Calculated properties

Calculations on an extra germanium atom in an interstitial position near the boundary between HfO2/SiO2 and the (001) face of Si0.75Ge0.25 strained to match silicon (0.9 Å into the Si0.75Ge0.25 from interface 4, the lower (001) face of Si0.75Ge0.25 against SiO2, bonded to 3 O at charge +2, bonded to 2 Si at charge -1) with HSE06 (remark: one site in one model; one charge is only metastable; its depth differs with its charge; this method missed its lab check) yield an E(+2/+1) − EV, with EV of Si0.75Ge0.25 of -0.16 eV, an Ec − E(+2/+1), Si0.75Ge0.25 of 1.07 eV, an E(+2/+1) − EV, with EV of amorphous HfO2 of 3.34 eV, a (+2/+1) charge transition level below the CBM of amorphous HfO2 of 2.21 eV, an E(+2/+1) − EV, with EV of amorphous SiO2 of 3.91 eV and a (+2/+1) charge transition level below the CBM of amorphous SiO2 of 3.56 eV.

With r²SCAN, we obtain for Pt migration by the vacancy mechanism in TaN (P-62m) (on Ta's site, paired with a vacancy of Ta) (remark: not checked against measurements; activation energies built on it missed their lab check) an Em along [001] of 3.56 eV, an upper bound on the 3D migration barrier of 5.51 eV and a highest saddle-point energy for solute jumps, relative to the most stable solute–vacancy pair of 3.56 eV.

With one-shot HSE06 on r2SCAN+rVV10 orbitals and geometries, we obtain for a Pca2_1 Hf0.5Zr0.5O2 (100) slab in vacuum (6 cation layers) (polar axis c, Hf and Zr in alternate planes, 1×2 cell, bare, doped with 1 Y for Hf and 1 interstitial H per 51 Å² cell, dopants in the outermost cation layer at the face with the lower vacuum level before doping) (remark: not checked against measurements; the doped film is only metastable; the k-mesh can miss a band edge) an ionization potential, face with the higher vacuum level before doping of 8.36 eV, an ionization energy of the face with the lower pre-doping vacuum level of 6.92 eV, an EA on the side with the higher vacuum level before dopant incorporation of 3.11 eV, an electron affinity at the face with the lower vacuum level before doping of 1.67 eV and a calculated energy band gap (counting any surface states) of 5.25 eV.

With HSE06, we obtain for Mg_i in Al3InP4 (P-43m, #215) (an ordered alloy, with the pure elements as reservoirs) (remark: a lower state may be missing; the guest may have taken a host atom's site; not checked against measurements) a formation energy in the 0 charge state with the Fermi level at the valence band maximum of 2.97 eV.

With r²SCAN, we obtain for F_O-H_i in C-type Y2O3 (charge 0, C1 symmetry, local vibrational mode: the 2nd highest of 3) a proportion of the vibrational mode's kinetic energy localised on the hydrogen of the defect of 0.97 and an angle between ⟨110⟩ and the displacement of the defect H atom of 6 degrees.

Calculations on Cu_Zr in ZrHfO4 (Cmmm, #65) with HSE06 (remark: a charge may not be stable; the carriers may be the host's own; this method missed its lab check) yield a maximum stable charge state of 3 e.

Calculations on the Al_Si defect near the interface of SiO2 with the polar faces of Al0.25Ga0.75N (5.9 Å into the amorphous SiO2 from interface 1, the metal face, (0001), of Al0.25Ga0.75N against SiO2, at a site bonded to 4 O) with TASK (remark: one site in one model; one charge is only metastable; involves a charge at which the stack's own anions bond to each other; the same calculation in HSE06 missed its lab check) yield an E(+1/0) − EV, with EV of Al0.25Ga0.75N of -1.08 eV.

With r2SCAN-D4//ωB97X-D3(BJ), we obtain for the gas-phase abstraction Ru(chd)(CO)3 + Br → Ru(cyclo[CH2CHCHCHCHCH])(CO)3 + HBr (chd: 1,3-cyclohexadiene) (remark: the same calculation in ωB97M-V missed its lab check on transition metals' reaction enthalpies) an enthalpy of reaction at 298 K of -19.9 kJ mol⁻¹.